First-principles data

formula; symmetry; case; theory; remark; surface formation energy [J m⁻²]
SrSeO₄(001) slab; I4₁/a; film thickness 9.1 Å; MACE-MPA-0 (machine-learned potential); -; 0.43
HfZrSn; P4/nmm; (100) surface, 10.2 Å film; PET-MAD-S 1.6 (machine-learned potential); -; 1.87
ordered In₀.₂Ga₀.₂Al₀.₆P(112̄0) slab; R3m; film thickness 3.9 Å; LDA; doubtful: it includes the strain energy of another functional's geometry; 0.84
KInGe₂O₆(001) slab; C2/c; film thickness 10.9 Å; PBEsol; -; 0.92
BaSr₂Sc₂O₆(101) slab; I4/mmm; film thickness 8.0 Å; SevenNet-l3i5 (machine-learned potential); -; 0.60
V₂WSi₂(100) slab; P4/mbm; film thickness 9.7 Å; PBEsol; -; 2.62
LaYAgAl; F-43m; (110) surface, 10.4 Å film; PBEsol; -; 0.97
La₃BiSe₂(101̄0) slab; P3̄m1; film thickness 15.2 Å; r²SCAN+D3(BJ)-ATM; -; 1.12
WAlN₂(112̄0) slab; P3m1; film thickness 7.5 Å; r²SCAN; -; 1.76
ordered Ga₀.₆Al₀.₄P₀.₈Sb₀.₂(010) slab; Imm2; film thickness 4.0 Å; LDA; doubtful: it includes the strain energy of another functional's geometry; 0.75
Ba₂Zn(110) slab; I4/mmm; film thickness 14.3 Å; r²SCAN+SOC; doubtful: it includes the strain energy of another functional's geometry; 0.41
BaAgSn(100) slab; P4/nmm; film thickness 9.7 Å; HSE06; doubtful: it includes the strain energy of another functional's geometry; 0.56
TaIr₅(010) slab; Cmmm; film thickness 11.6 Å; vdW-DF-cx; doubtful: it includes the strain energy of another functional's geometry; 3.22
Ti₄CuGa₅(110) slab; P4/m; film thickness 8.8 Å; r²SCAN+SOC; doubtful: it includes the strain energy of another functional's geometry; 2.11
Y₄Ag₃Zn(110) slab; P4/mmm; film thickness 10.1 Å; PBEsol; -; 1.15
α-Ga2O3; R-3c; (0001) surface, 6.7 Å film; LDA; -; 1.27